Simulation summary

a (10-10)-oriented hexagonal SnTiZr surface [P-62m] (film thickness 6.4 Å) was studied in r2SCAN+SOC (remark: doubtful: it includes the strain energy of another functional's geometry), where its γ_surf equals 2.04 J m-2.